## platinum vacancy on Si-terminated I4/mmm Pt2Si(110), most stable bulk-truncated termination
r²SCAN results
remark: not checked against measurements
Vineyard frequency prefactor, hop along [-110]: 19 THz
abs(ν‡), imaginary mode at the transition state, along [-110]: 2.4 THz